Formula  System  Functional  Remark  Spin-spin contribution to the zero-field splitting D [MHz]  Magnitude of the spin-spin contribution to the fine-structure parameter E [MHz]
4H-SiC  P–Mg defect pair (P_{C}–Mg_{Si}), 4H, Q = +2, total spin S = 3/2, k-site C and k-site Si, approximate C_3v site symmetry  PBEsol on HSE06 geometries  such values missed their lab check; not corrected for spin contamination  321  0.00